La2Os2I (P63/mmc): calculated and measured properties

Band gap
- expt.: 0 eV (a metal, no gap)
- calculated, r²SCAN+rVV10: 0.00 eV
- calculated, r2SCAN: 0.00 eV
- calculated, PBE: 0.00 eV